transition-state theory on rev-vdW-DF2//r²SCAN+rVV10 predicts that the etch step (*O)2SiF2 + HBr(g) → (*O)SiBrF2 + *OH (HBr breaking the Si-O back bond; once the site has reacted with 1 HF) on α-cristobalite SiO2(101) slab terminated by 4.9 single Si–OH groups per nm² of surface (cell area 1.63 nm²) (remark: r2SCAN+rVV10 missed its lab check on barriers) has a log10 of the reaction rate per free site in s⁻¹ from the gas phase at 1 Torr and 25 °C of -16.6, a log10 of the reaction rate per free site in s⁻¹ from the gas phase at 1 Torr and 250 °C of -8.7, a log10 of the reaction rate per free site in s⁻¹ from the gas phase at 1 Torr and 600 °C of -4.4, a base-10 logarithm of the first-order rate constant in s⁻¹ for reaction of the adsorbed reactant at 25 °C of -12.6, a base-10 logarithm of the first-order rate constant in s⁻¹ for reaction of the adsorbed reactant at 250 °C of -2.1 and a base-10 logarithm of the first-order rate constant in s⁻¹ for reaction of the adsorbed reactant at 600 °C of 3.5.

transition-state theory on RPBE//r²SCAN+rVV10 gives the reaction AsH3(g) → AsH2* + H* (dissociative adsorption) at the two atoms of one dimer (bare Si and bare Si) on clean Si0.5Ge0.5(001)-(2×1) strained to Si (−2.0%) (2.36 nm² supercell) (remark: r2SCAN+rVV10 missed its lab check on barriers; one random arrangement of the alloy) a log10 of the reaction rate per free site in s⁻¹ from the gas at 1 Torr and 400 °C of 0.1, a log10 of the reaction rate per free site in s⁻¹ from the gas at 1 Torr and 600 °C of 0.7, a log10 of the reaction rate per free site in s⁻¹ from the gas at 1 Torr and 800 °C of 1.1, a log10 of the reaction rate per free site in s⁻¹ from the gas at 1 Torr and 1000 °C of 1.4, a log₁₀ of the first-order rate constant for reaction from the adsorbed state, in s⁻¹, at 400 °C of 7.8 and a log₁₀ of the first-order rate constant for reaction from the adsorbed state, in s⁻¹, at 600 °C of 8.9.

transition-state theory on RPBE//r²SCAN+rVV10 gives the reaction AsH3(g) → AsH2* + H* (dissociative adsorption) at the two atoms of one dimer (bare Si and bare Si) on clean Si(001)-2×1, strained by +3.0% in its plane (2.51 nm² cell) (remark: r2SCAN+rVV10 missed its lab check on barriers) a log10 of the reaction rate per free site in s⁻¹ from the gas at 1 Torr and 400 °C of 1.8, a log10 of the reaction rate per free site in s⁻¹ from the gas at 1 Torr and 600 °C of 2.0, a log10 of the reaction rate per free site in s⁻¹ from the gas at 1 Torr and 800 °C of 2.1, a log10 of the reaction rate per free site in s⁻¹ from the gas at 1 Torr and 1000 °C of 2.3, a log₁₀ of the first-order rate constant for reaction from the adsorbed state, in s⁻¹, at 400 °C of 9.5 and a log₁₀ of the first-order rate constant for reaction from the adsorbed state, in s⁻¹, at 600 °C of 10.2.